* ThPt (Cmcm): r²SCAN phonon-limited resistivity at 300 K along the best direction in r2SCAN 13.79 μΩ cm
* C16 Zr2Ni (I4/mcm): r²SCAN phonon-limited resistivity at 300 K along the best direction in r2SCAN 77.96 μΩ cm, ratio of the highest to the lowest resistivity by direction in r2SCAN 1.51, phonon-limited resistivity at 77 K by Ziman's formula in r2SCAN 16.04 μΩ cm, rise of the phonon-limited resistivity with temperature at 300 K in r2SCAN 0.352 % per K, Drude lifetime of the electrons at 300 K in r2SCAN 5.9 fs, plasma energy in r2SCAN 3.07 eV
* cobalt nickel silicide (Co2NiSi6) (P-3m1): r²SCAN phonon-limited resistivity at 300 K along the best direction in r2SCAN 7.39 μΩ cm, ratio of the highest to the lowest resistivity by direction in r2SCAN 1.33, phonon-limited resistivity at 77 K by Ziman's formula in r2SCAN 0.62 μΩ cm, rise of the phonon-limited resistivity with temperature at 300 K 0.428 % per K, Drude lifetime of the electrons at 300 K in r2SCAN 18.2 fs, plasma energy in r2SCAN 5.77 eV
* barium tin hydride (BaSnH) (Cmcm): r²SCAN phonon-limited resistivity at 300 K along the best direction in r2SCAN 33.69 μΩ cm